TiCuB (P-3m1)
functional: hybrid DFT (HSE06)
remark: doubtful: it includes the strain energy of another functional's geometry
ΔE_f: -0.49 eV per atom